Computed values

LaBrClI [Pm], +2.25% shear strain between [100] and [010] by PBEsol -> E_strained − E_unstrained 1.066 meV per atom, τ_shear 0.494 GPa